formula & symmetry & system & method & remark & result \\
\hline
orthorhombic ScIn$_{2}$AlN$_{4}$ & No. 38 & - & r2SCAN+rVV10 & - & average electron effective mass 0.21 m_e \\
hexagonal La$_{2}$GaAl$_{2}$Ge & No. 187 & - & DFT-HSE06 & - & incompressibility 74 GPa \\
tetragonal SrAg$_{2}$O$_{2}$ & No. 141 & - & DFT-r2SCAN & - & volume 16.7 A^3/atom \\
monoclinic Al$_{2}$Ga$_{2}$NAs$_{3}$ & No. 8 & - & GFN1-xTB (tight binding) & - & lowest Γ-point phonon frequency excluding acoustic modes (imaginary reported as negative) 35.50 cm^-1 \\
tetragonal PdAuAgIn & No. 119 & (100) in-plane biaxial strain of -1.2% & HISS & - & calculated electronic band gap 0.00 eV \\
tetragonal BeCdGe$_{2}$P$_{4}$ & No. 82 & - & DFT-r2SCAN & - & volume 19.9 A^3/atom \\
orthorhombic BaLaCuS$_{3}$ & No. 63 & - & SevenNet-l3i5 (machine-learned potential) & - & incompressibility 49 GPa \\
tetragonal TaSc$_{2}$Ru$_{3}$ & No. 123 & using the TaTi$_{2}$Ru$_{3}$ cell parameters & DFT-PBEsol & without LO-TO splitting & highest optical phonon frequency at Γ 360 cm^-1 \\